First-principles data

Compound & Symmetry & System & Theory & Remark & E$_{vac}$ − E$_{VBM}$ [eV] \\
\hline
strontium gallium nitride (SrGaN) & No. 129 & (100) surface, slab thickness = 3.8 Å & r2SCAN & - & 2.5 \\
potassium scandium titanium oxide (KScTi$_{2}$O$_{6}$) & No. 15 & (001) surface, slab thickness = 5.9 Å & r2SCAN+D3(BJ)-ATM & - & 6.1 \\
lithium radium tin selenide (Li$_{2}$RaSnSe$_{4}$) & No. 121 & (100) surface, slab thickness = 7.1 Å & TASK & - & 6.2 \\
CdHgZnTe3 & P3m1 & (11-20) surface, 9.0 Å film & LDA & - & 5.3 \\
potassium tin fluoride (KSnF$_{3}$) & No. 148 & (10$\bar{1}$1) surface, slab thickness = 21.4 Å & PBEsol & - & 5.0 \\
vanadium tin sulfide (VSnS$_{4}$) & No. 14 & (001) surface, slab thickness = 6.2 Å & HSE12 & doubtful: this k-mesh is coarse for a metal & 6.3 \\
BrMgSbSe$_{2}$(110) surface & No. 12 & slab thickness = 11.3 Å & TASK & - & 6.0 \\
vanadium gallium oxide (VGaO$_{3}$) & No. 194 & (10$\bar{1}$0) surface, slab thickness = 8.2 Å & HSE06 & - & 6.2 \\